DFT (PBEsol) predicts that Zr12In2BiSb [Fm-3] has a N(E) within ~0.4 eV of E_F of 1.201 states/eV per atom.

DFT (PBEsol) gives Li2 Pb1 S2 Se2 Sn1 [#113] a CBM effective mass of 0.54 m₀.

LAK predicts that Ca3 Mn1 Ni1 O6 [#167] (-3.6% equibiaxial strain in (11-20), other strain components zero) (remark: not the ground state) has a theoretical bandgap of 2.43 eV.

DFT (PBEsol) predicts that LiScTaCoCu2Al3 [Pm] has a volume per atom of 14.8 Å³/atom.